First-principles data

We ran hybrid DFT (HSE06) on the Li_{Ga}–F_{i} center in hexagonal gallium nitride (charge -2, spin 1/2, about Cs symmetry, nucleus: Ga with 4 N at 1.93 to 1.98 Å, 1.93 Å from the atom with the most spin, mean of 2 alike) (remark: the isotropic part lacks core polarization) and found that its gallium-69 contact hyperfine constant is -78.9 MHz and its axial hyperfine coupling constant b of ⁶⁹Ga (with A∥ = a + 2b) is -1.76 MHz.